| Compound | Case | Method | Remark | Result |
|---|---|---|---|---|
| surface obtained by adding 13.3 Cl atoms per nm² to bare Al(110) | recoil ejection of AlCl from the surface, kick along the outward normal to the group fragment of 1 Al and 1 Cl as a whole with ligands that it shared with its neighbours, which has 6 Al-Al and 1 Cl-Al bonds to the surface and whose Al lies 5.69 Å below the highest atom, 0.90 nm² cell at 0 K, one trajectory after a recoil of 6.039 eV, the departing fragment being the kicked atoms with any ligands that hung on them, less any that have broken away | r2SCAN molecular dynamics | may be off, as the trajectory didn't conserve energy well | out-of-plane kinetic energy of the departing fragment at 643.1 fs 0.09 eV; out-of-plane kinetic energy of the departing fragment at 767.77 fs 0.14 eV; out-of-plane kinetic energy of the departing fragment at 892.43 fs 0.00 eV; out-of-plane kinetic energy of the departing fragment at 1013.2 fs 0.06 eV; out-of-plane kinetic energy of the departing fragment at 1017.1 fs 0.09 eV; out-of-plane kinetic energy of the departing fragment at 1032.68 fs 0.22 eV |
| monoclinic HfO2(-111), initially bare, with O replaced by 2 Cl at 0.8 per nm² | recoil ejection of HfCl from the surface, kick along the outward normal to the group HfCl as a whole with ligands that it shared with its neighbours, which has 5 Hf-O, 1 Hf-Cl and 1 Cl-Hf bonds to the surface and whose Hf lies 1.77 Å below the highest atom, 1.31 nm² cell at 0 K, one trajectory after a recoil of 19.6 eV, the departing fragment being the kicked atoms with any ligands that hung on them, less any that have broken away | r2SCAN molecular dynamics | may be off, as the trajectory didn't conserve energy well | out-of-plane kinetic energy of the departing fragment at 150.36 fs 0.86 eV; out-of-plane kinetic energy of the departing fragment at 199.95 fs 1.47 eV; out-of-plane kinetic energy of the departing fragment at 243.04 fs 1.44 eV; out-of-plane kinetic energy of the departing fragment at 290.26 fs 0.94 eV; out-of-plane kinetic energy of the departing fragment at 348.41 fs 1.02 eV |